Relaxed structures from a DFT study of interstitial O near the interface of Al2O3 on GaN(0001)

They can include metastable forms and reference structures, such as a clean host or a free molecule. Learned potentials proposed many of the starting structures, and made any amorphous part.

A periodic cell (Al104Ga150H8N150O159), relaxed in HSE06:
571
Lattice="11.037 11.47 0 -11.92 11.47 0 -0.3313 -0.3754 23.6772" pbc="T T T"
N 0.803 10.096 0.038
N 5.176 14.714 0.007
N -4.068 16.962 0.034
N 0.351 21.542 0.038
N 2.528 4.004 0.085
N -0.511 4.793 0.14
N -3.6 5.503 0.063
N -3.184 13.923 0.125
N 2.107 15.467 0.072
N 0.345 1.683 0.207
N 4.746 6.269 0.167
N -4.518 8.553 0.155
N 6.964 8.555 0.153
N -7.583 9.353 0.181
N 3.912 9.377 0.185
N -5.39 11.634 0.236
N 6.11 11.648 0.248
N 8.334 13.931 0.152
N 4.305 17.732 0.182
N 1.691 7.068 0.258
N -1.424 7.841 0.296
N -2.323 10.891 0.281
N 9.161 10.885 0.286
N -0.114 13.151 0.255
N 1.232 18.502 0.274
N -1.876 19.29 0.283
N -0.972 16.197 0.468
Ga -8.938 10.619 0.739
Ga 2.552 10.638 0.745
Ga -6.765 12.951 0.673
Ga 4.733 12.957 0.692
Ga -9.755 13.661 0.707
Ga 1.711 13.673 0.72
Ga -4.57 15.206 0.681
Ga 6.943 15.21 0.698
Ga -0.977 3.014 0.797
Ga 1.237 5.248 0.811
Ga -1.888 6.013 0.816
Ga -4.921 6.748 0.778
Ga 3.488 7.582 0.818
Ga 0.351 8.363 0.836
Ga -5.82 9.82 0.824
Ga 5.677 9.833 0.83
Ga -0.511 11.328 0.811
Ga -7.608 15.942 0.753
Ga 3.882 15.933 0.761
Ga -2.377 17.488 0.808
Ga -5.368 18.22 0.768
Ga 3.032 19.037 0.822
Ga -0.102 19.809 0.836
Ga -0.948 22.799 0.801
Ga -2.795 9.086 0.883
Ga 8.69 9.08 0.879
Ga -3.634 12.191 0.854
Ga 7.874 12.201 0.864
Ga -1.482 14.395 0.899
Ga 0.845 16.7 0.886
N 2.116 2.202 2.678
N -0.964 2.976 2.743
N 4.307 4.493 2.716
N -4.945 6.784 2.738
N -8.939 10.619 2.707
N 2.546 10.625 2.71
N -6.737 12.91 2.666
N 4.751 12.912 2.678
N 1.675 13.671 2.695
N -4.524 15.194 2.685
N 6.967 15.199 2.693
N 3.874 15.955 2.726
N -5.386 18.254 2.731
N -0.963 22.842 2.745
N 1.234 5.266 2.752
N -1.858 6.018 2.764
N 3.442 7.567 2.756
N 0.36 8.33 2.771
N -2.755 9.089 2.807
N 8.729 9.086 2.806
N -5.833 9.85 2.761
N 5.654 9.855 2.766
N -0.522 11.363 2.754
N -3.637 12.154 2.783
N 7.855 12.161 2.79
N -1.431 14.404 2.828
N 0.818 16.727 2.822
N -2.306 17.477 2.765
N 2.997 19.031 2.761
N -0.086 19.793 2.774
Ga -8.488 12.402 3.343
Ga -6.283 14.684 3.334
Ga 5.21 14.686 3.344
Ga 0.361 1.693 3.368
Ga 2.552 3.975 3.365
Ga -0.529 4.754 3.4
Ga -3.631 5.501 3.369
Ga 4.766 6.274 3.359
Ga 1.68 7.045 3.397
Ga -1.416 7.807 3.394
Ga -4.522 8.567 3.405
Ga 6.961 8.565 3.405
Ga -7.611 9.355 3.373
Ga 3.875 9.359 3.375
Ga 0.803 10.107 3.408
Ga -2.3 10.88 3.404
Ga 9.184 10.878 3.404
Ga -5.418 11.649 3.368
Ga 6.075 11.654 3.376
Ga 2.998 12.405 3.353
Ga -0.076 13.147 3.398
Ga -3.216 13.939 3.411
Ga 8.296 13.953 3.384
Ga 2.128 15.434 3.402
Ga -0.971 16.209 3.406
Ga -4.079 16.964 3.368
Ga 4.324 17.742 3.364
Ga 1.239 18.518 3.42
Ga -1.859 19.266 3.396
Ga 0.355 21.577 3.403
N 0.349 1.689 5.325
N 2.539 3.98 5.324
N -3.627 5.514 5.322
N 4.76 6.288 5.313
N 1.667 7.039 5.345
N -1.413 7.806 5.344
N -4.511 8.585 5.348
N 6.967 8.585 5.349
N -7.613 9.354 5.324
N 3.87 9.354 5.327
N -5.405 11.648 5.318
N 6.08 11.649 5.324
N -8.498 12.403 5.303
N 2.989 12.401 5.313
N -0.085 13.151 5.348
N 8.302 13.937 5.34
N -6.281 14.692 5.296
N 5.208 14.691 5.305
N -4.074 16.982 5.319
N 4.319 17.757 5.319
N -1.857 19.274 5.346
N 0.342 21.573 5.348
N -0.533 4.748 5.351
N 0.789 10.099 5.351
N -2.294 10.877 5.351
N 9.185 10.878 5.353
N -3.192 13.933 5.356
N 2.109 15.444 5.353
N -0.976 16.216 5.359
N 1.225 18.515 5.363
Ga 4.313 4.497 5.927
Ga -6.737 12.915 5.947
Ga 3.883 15.968 5.94
Ga -0.087 -0.087 5.997
Ga 2.105 2.198 5.977
Ga -0.966 2.96 5.986
Ga 1.227 5.258 5.993
Ga -1.866 6.023 5.972
Ga -4.946 6.793 5.953
Ga 6.53 6.793 5.953
Ga -8.043 7.566 5.96
Ga 3.434 7.565 5.954
Ga 0.347 8.316 5.991
Ga -2.733 9.088 5.976
Ga 8.745 9.088 5.978
Ga -5.845 9.866 5.957
Ga 5.637 9.868 5.965
Ga -8.935 10.627 5.974
Ga 2.548 10.623 5.979
Ga -0.528 11.374 6
Ga -3.636 12.142 5.97
Ga 7.848 12.147 5.972
Ga 4.75 12.915 5.956
Ga 1.67 13.662 5.993
Ga -1.414 14.427 5.981
Ga -4.522 15.207 5.962
Ga 6.969 15.206 5.962
Ga 0.785 16.728 5.994
Ga -2.31 17.49 5.97
Ga -0.098 19.791 5.995
N 2.093 2.199 7.938
N -0.961 2.95 7.947
N -4.067 3.739 7.913
N 4.308 4.51 7.871
N -1.872 6.02 7.922
N -4.937 6.814 7.898
N 6.538 6.814 7.897
N -8.05 7.574 7.907
N 3.425 7.571 7.903
N 0.346 8.309 7.945
N -2.714 9.088 7.925
N -5.847 9.88 7.902
N 5.629 9.884 7.914
N -8.95 10.629 7.921
N 2.532 10.623 7.927
N -3.627 12.136 7.918
N 7.845 12.137 7.927
N -6.75 12.92 7.893
N 4.734 12.92 7.903
N 1.657 13.666 7.95
N -1.406 14.421 7.94
N -4.513 15.21 7.908
N 3.878 15.982 7.882
N -2.316 17.49 7.918
N -0.097 19.783 7.946
N -3.159 20.56 7.927
N 1.215 5.258 7.963
N -11.998 11.374 7.953
N -0.517 11.366 7.951
N 0.775 16.73 7.965
Ga -2.742 2.451 8.544
Ga 2.567 3.976 8.545
Ga -6.708 6.303 8.492
Ga 4.766 6.297 8.488
Ga -4.501 8.617 8.513
Ga 6.975 8.616 8.517
Ga -7.616 9.368 8.535
Ga 3.862 9.359 8.543
Ga -5.41 11.672 8.546
Ga -3.187 13.922 8.536
Ga -6.292 14.703 8.502
Ga 5.191 14.701 8.516
Ga 2.131 15.452 8.538
Ga 0.347 1.668 8.634
Ga -0.575 4.747 8.582
Ga -3.637 5.529 8.561
Ga 1.676 7.053 8.577
Ga -1.414 7.787 8.587
Ga -10.69 10.084 8.614
Ga 0.789 10.079 8.615
Ga -2.286 10.876 8.578
Ga 9.191 10.878 8.581
Ga 6.064 11.674 8.572
Ga -8.502 12.401 8.582
Ga 2.985 12.394 8.582
Ga -0.102 13.135 8.616
Ga -1.018 16.217 8.575
Ga -4.08 16.998 8.558
Ga 1.235 18.527 8.574
Ga -1.858 19.257 8.583
N -6.695 6.327 10.414
N 4.779 6.316 10.411
N -4.489 8.673 10.444
N 6.982 8.669 10.448
N -6.296 14.726 10.427
N 5.18 14.722 10.447
N -2.744 2.456 10.481
N 2.592 3.977 10.506
N -3.669 5.535 10.525
N -1.412 7.755 10.542
N -7.627 9.389 10.472
N 3.848 9.37 10.482
N -2.26 10.888 10.523
N 9.211 10.888 10.528
N -5.43 11.724 10.486
N 6.024 11.729 10.53
N -8.528 12.4 10.537
N 2.954 12.388 10.535
N -3.184 13.93 10.472
N 2.16 15.452 10.495
N -1.047 16.216 10.547
N -4.107 17.003 10.517
N -1.855 19.223 10.532
N 0.341 1.637 10.632
N -0.608 4.745 10.557
N 1.694 7.029 10.56
N -10.679 10.02 10.577
N 0.799 10.019 10.58
N -0.112 13.105 10.602
N 1.259 18.502 10.558
Ga -4.091 3.72 11.047
Ga 1.218 5.218 11.006
Ga -5.847 9.933 11.048
Ga -4.535 15.19 11.044
Ga 0.779 16.688 10.992
Ga -1.01 2.93 11.145
Ga 4.37 4.555 11.067
Ga -4.966 6.88 11.073
Ga 6.511 6.868 11.063
Ga -7.986 7.602 11.072
Ga 3.487 7.58 11.085
Ga -2.705 9.116 11.09
Ga 8.769 9.108 11.087
Ga 5.624 9.92 11.067
Ga -6.771 12.987 11.149
Ga 1.666 13.681 11.146
Ga -1.451 14.402 11.132
Ga 3.931 16.037 11.072
Ga 2.118 2.217 11.211
Ga -8.944 10.618 11.209
Ga 2.535 10.606 11.208
Ga -3.641 12.147 11.162
Ga 7.832 12.144 11.175
Ga 4.672 13.005 11.194
Ga -0.107 19.707 11.242
Ga -1.947 6.023 11.273
Ga 0.337 8.238 11.253
Ga -11.992 11.269 11.298
Ga -0.511 11.277 11.29
Ga -2.387 17.492 11.269
H -3.598 12.104 12.7
H 7.868 12.102 12.714
O 1.089 5.047 12.839
O -4.878 7.418 12.832
O 6.589 7.37 12.829
O 0.646 16.484 12.821
O 3.879 7.485 12.886
O -7.563 7.561 12.867
O -2.386 8.988 12.922
O -6.13 10.041 12.861
O 5.318 9.968 12.882
O -7.103 13.362 12.93
O -4.614 14.837 12.864
O 6.855 14.834 12.869
O -7.177 16.225 12.917
O 4.34 16.287 12.917
O -2.848 20.426 12.912
O 4.222 13.509 12.972
O 1.389 13.879 12.973
O 1.825 2.479 13.051
O -1.1 3.02 13.08
O -2.443 6.153 13.137
O -0.238 10.74 13.094
O -8.924 10.841 13.095
O 2.564 10.833 13.092
O -1.516 14.469 13.076
O -2.876 17.602 13.131
O -0.228 19.31 13.138
O -0.688 22.175 13.091
O 0.231 7.874 13.166
Al -3.319 7.698 13.66
Al -6.338 14.755 13.731
Al 0.112 15.019 13.745
Al -3.775 19.136 13.659
Al 0.489 3.609 13.789
Al -6.16 8.437 13.796
Al 5.297 8.351 13.8
Al 5.166 14.822 13.759
Al -2.771 2.912 13.895
Al 4.015 6.052 13.922
Al 0.83 6.394 13.941
Al -7.304 10.947 13.917
Al -3.197 14.388 13.868
Al 3.618 17.598 13.885
Al 0.392 17.844 13.913
Al 4.156 10.84 13.96
Al -0.897 9.237 14.068
Al -1.351 20.668 14.059
Al -10.352 11.105 14.32
Al 1.136 11.164 14.306
Al 2.532 13.833 14.359
Al -9.129 13.869 14.554
O -3.289 12.815 14.731
O 8.222 12.803 14.74
O 2.005 17.694 14.689
O -0.298 5.249 14.826
O 2.416 6.21 14.772
O -4.488 8.645 14.846
O 6.951 8.618 14.835
O -0.711 16.735 14.848
Al -2.146 5.756 14.917
Al -2.565 17.214 14.913
O 5.087 6.84 15.05
O 4.246 9.384 14.984
O -7.184 9.475 14.96
O 5.098 11.94 14.97
O -6.397 11.973 15.019
O -7.837 15.051 14.993
O 3.713 15.058 15.001
O -6.394 6.911 15.056
O -1.825 7.646 15.105
O -2.307 19.104 15.093
O 0.421 0.757 15.192
O -2.505 4.037 15.182
O 0.717 9.652 15.231
O 9.43 10.247 15.186
O -2.02 10.292 15.226
O -8.887 12.218 15.226
O 2.621 12.216 15.198
O -0.024 12.255 15.205
O 6.242 14.444 15.209
O -5.297 14.464 15.216
O -2.975 15.513 15.156
O 0.249 21.044 15.21
O 1.005 14.588 15.253
O 1.309 3.144 15.368
Al -1.786 12.028 15.368
Al 9.703 11.964 15.366
Al 6.59 12.635 15.567
Al -4.906 12.667 15.584
O -3.959 5.954 15.659
O -4.383 17.436 15.684
Al 7.951 9.643 15.905
Al -3.494 9.658 15.935
Al -4.964 7.349 16.115
Al 6.488 7.331 16.121
Al -4.02 4.228 16.288
Al -4.488 15.713 16.26
Al 2.047 18.048 16.415
Al 2.394 6.492 16.524
O -4.23 11.102 16.539
O 7.264 11.098 16.532
Al -7.426 12.328 16.5
Al 4.07 12.317 16.479
Al 0.194 13.547 16.531
Al 0.606 1.955 16.645
Al -0.178 5.048 16.628
Al -7.358 9.209 16.647
Al -0.53 16.691 16.641
Al 4.054 9.143 16.672
O -1.612 13.134 16.742
Al -7.601 15.432 16.719
Al 3.857 15.436 16.721
O -1.165 1.437 16.837
O -8.815 8.267 16.798
O 0.327 18.215 16.755
Al 0.505 20.411 16.848
O 0.729 6.466 16.927
O 2.553 8.223 16.863
Al 0.974 9.151 16.892
O -1.759 5.835 16.956
Al -1.842 7.622 17.022
O -2.154 17.332 16.967
Al -2.345 19.117 17.01
O -3.488 8.293 17.075
O 7.929 8.3 17.068
O -5.768 12.926 17.203
O 5.722 12.894 17.177
O -8.117 13.84 17.288
O 3.414 13.818 17.329
O 2.786 16.763 17.331
O 3.215 5.216 17.417
O 5.303 8.036 17.35
O -6.118 8.088 17.351
O -0.701 8.923 17.44
O 3.98 10.752 17.436
O -6.03 15.999 17.351
O 5.463 15.981 17.353
O -1.203 20.412 17.404
O -0.048 3.541 17.516
O -7.476 10.78 17.472
O -0.21 15.188 17.453
O -3.454 15.333 17.745
O -2.981 3.833 17.778
Al -1.912 2.472 18.024
Al -2.46 13.947 18.026
Al -4.805 11.814 18.059
Al 6.723 11.832 18.056
O -10.415 12.862 18.123
O 0.855 12.974 18.195
O -9.945 9.811 18.435
O 1.555 9.914 18.47
Al -2.402 5.374 18.696
O -3.445 12.632 18.724
Al -2.923 16.871 18.665
O 8.053 12.666 18.753
O -1.766 7.236 18.995
Al -8.646 13.784 18.973
O -2.262 18.756 18.964
Al -6.405 7.68 19.056
Al 5.063 7.683 19.072
Al -1.206 9.321 19.124
Al 3.216 13.839 19.099
Al 0.229 14.521 19.103
Al -1.667 20.797 19.09
O 5.9 10.811 19.235
Al -10.393 11.414 19.174
Al 1.086 11.494 19.224
O 2.002 15.127 19.192
Al -6.062 16.118 19.175
Al 5.521 16.127 19.168
O 2.118 3.682 19.349
Al 4.083 10.659 19.334
O -5.574 10.784 19.257
O -0.635 11.041 19.334
Al 2.484 16.832 19.326
O -1.083 22.505 19.295
Al 0.298 3.476 19.395
O -0.764 4.976 19.448
Al 2.914 5.324 19.379
O -6.81 5.992 19.384
O 4.626 6.021 19.427
O -7.741 8.801 19.424
O 3.737 8.828 19.408
O -2.797 10.127 19.361
O 8.669 10.146 19.378
Al -7.393 10.645 19.367
O -1.393 13.711 19.419
O 1.185 18.114 19.39
O -0.928 2.209 19.513
O 1.677 6.663 19.469
O 2.957 12.098 19.54
O -1.356 16.454 19.47
Al 1.939 8.471 19.644
O -8.54 12.06 19.597
Al 1.48 19.918 19.632
O -3.912 5.233 19.719
Al -2.068 11.999 19.672
Al 9.415 11.983 19.687
O -7.129 14.746 19.671
O 4.656 14.679 19.731
O -4.443 16.732 19.665
Al -0.188 6.68 19.812
Al -0.695 18.18 19.785
O -4.99 8.098 19.949
O 6.479 8.125 19.945
Al -4.363 9.686 19.874
Al 7.099 9.714 19.883
O 0.121 8.523 20.072
O -0.347 19.993 20.058
O 0.282 14.961 20.885
O -10.345 11.159 21.125
O 1.159 11.225 21.134
Al -1.301 15.875 21.22
O 0.533 3.635 21.319
O 3.039 5.133 21.306
O -7.518 10.606 21.321
O 3.969 10.641 21.305
O 2.601 16.621 21.278
O -2.606 12.118 21.403
O 8.913 12.098 21.432
O -5.222 13.512 21.378
O -9.456 8.621 21.456
O 2.04 8.681 21.463
O 6.339 13.503 21.457
O -8.531 13.746 21.546
O 3.036 13.775 21.502
O -3.041 15.31 21.469
O -6.125 16.235 21.534
O -1.147 17.792 21.489
O -2.504 3.867 21.607
O -0.692 6.331 21.557
O -4.228 9.755 21.641
O 7.236 9.768 21.649
Al -6.691 14.406 21.555
Al 4.893 14.419 21.635
O 5.387 16.262 21.589
Al -4.333 16.604 21.631
Al -3.859 5.145 21.682
O -3.45 6.933 21.741
O -6.654 7.632 21.745
O 4.821 7.648 21.743
O -1.44 9.278 21.742
Al -8.772 11.913 21.668
Al 2.74 11.949 21.696
O -3.913 18.389 21.723
Al 0.484 9.619 21.765
Al 1.785 15.116 21.832
O -1.896 20.712 21.753
Al 0.022 21.041 21.758
Al 2.232 3.641 21.872
Al -0.862 4.535 21.935
Al -4.851 8.069 21.895
Al 6.629 8.075 21.892
Al -3.597 13.615 21.909
Al 7.958 13.601 21.947
Al 4.474 5.896 21.98
Al -7.834 8.985 21.999
Al 3.665 9.021 22.006
Al 4.03 17.358 21.997
Al -1.842 7.54 22.148
Al -2.71 10.491 22.136
Al 8.775 10.467 22.142
Al -2.285 18.96 22.13
O -0.811 15.461 22.849
H -0.017 1.291 22.866
H 1.353 6.715 22.918
H -5.683 11.236 22.894
H 5.824 11.257 22.906
H -0.51 12.827 22.917
H 0.875 18.109 22.933
N -8.831 11.975 23.65
N 2.659 12 23.658
N -6.667 14.335 23.662
